Computed values

[DFT (r2SCAN)] α-gallium nitride, substitutional In impurity at the Ga site complexed with a substitutional F impurity at the N site, Cs geometry, charge q = +2: mean distance from F to 3 Ga neighbours (for the defect's F, 72-site cell, one k-point) = 2.183 Å, net spin moment = 0 μB